Computed values

Crystal  Space group  System  Functional  Remark  Result
bixbyite In₂O₃  -  pair made of a gallium-on-indium substitution and a nitrogen-on-oxygen substitution, charge +3, spin 1, on the In site with 6 O at a mean 2.19 Å, about C1 symmetry, nucleus: In with 5 O at 2.08 to 2.17 Å, 2.9 Å from the atom with the most spin  PBEsol on HSE06 geometries  the ground state is unsure  ¹¹⁵In nuclear quadrupole coupling constant 300 MHz; Voronoi spin population of the atom 0.013 electrons
α-cristobalite SiO2(101) with 4.9 F per nm²  -  ligand transfer F* + AlF(CH3)2 → CH3* + AlF2(CH3), which hands CH3 to a top Si atom (originally bonded to 3 O and 1 F), 1.63 nm² cell  ωB97M-V//r2SCAN+rVV10 with a CCSD(T) cluster correction  not checked against measurements  initial-state adsorption energy E_ads (negative values indicate binding) -0.57 eV; reaction energy at infinite separation of both reactants and products -0.63 eV; ΔE from separated reactants to adsorbed products, prior to desorption -1.22 eV; E_des(product) 0.59 eV
reaction Rh(cod)(Cp)* → Rh(cod)* + (Cp)* on Rh(211) precovered with 7.9 O per nm²  -  1.78 nm² cell, cod: 1,5-cyclooctadiene  optB88-vdW//rev-vdW-DF2  the same calculation in rev-vdW-DF2 missed its lab check on clean surfaces' barriers; the layer rearranges into a higher form than its reference, and a lower one may exist; the top lies below the separated reactants or products  energy of the activated complex relative to the reactant in the gas phase -1.14 eV; TS energy shift, covered minus clean surface, gas-referenced 1.74 eV
c-BN  -  pair made of a carbon-on-boron substitution and a boron monovacancy, charge -1, spin 1/2, about Cs symmetry, nucleus: C with 4 N at 1.40 to 1.55 Å, part of the defect, 4.05 Å from the atom with the most spin  PBEsol on HSE06 geometries  -  ¹³C isotropic hyperfine parameter a_iso -0.01 MHz; ¹³C anisotropic hyperfine parameter b (A∥ = a + 2b) 0.41 MHz; Voronoi spin population of the atom 0.000 electrons
hafnon (HfO₄Si)  -  scandium-on-hafnium substitution, charge -1, atom: O with 1 Si at 1.61 Å, 1 Sc at 2.13 Å and 1 Hf at 2.21 Å, 2.1 Å from the defect  PBEsol ΔSCF on r2SCAN geometries  such values missed their lab check  O 1s BE shift vs. pristine crystal -0.66 eV
Si dangling orbital (•Si≡Ge2O) in the near-interface region of HfO₂/SiO₂ on (001)-oriented Si₀.₇₅Ge₀.₂₅ strained to the Si lattice  -  0.4 Å into the Si0.75Ge0.25 from interface 4, the lower (001) face of Si0.75Ge0.25 against SiO2, total charge 0, reaction: Si• + HF → Si-F + H  RPBE  one path at one site in one model; the released atom ends up bonded, not free; an end point may not be fully relaxed; not checked against measurements  energy of the final state with respect to the neutral dangling bond plus free HF -1.33 eV
W  Im3̄m, No. 229  ordered substitutional alloy with Re occupying 1/16 of the W sites, W₁₅Re (Pm-3m), neutral cell, [100] uniaxial tension with lateral and shear stresses relaxed  RPBE  -  true stress in tension at 15% strain 25.5 GPa
in-plane Co diffusion at the Cu(111)/TiN(111) coincidence interface (N-terminated TiN)  -  4:3 coincidence cell, rotation angle 30°, TiN strained by -2.4% and -2.4%  RPBE  the same calculation in r2SCAN missed its lab check; an idealized interface  segregation energy from the Cu lattice interior, most stable bulk site as reference (negative = stable segregation) -0.31 eV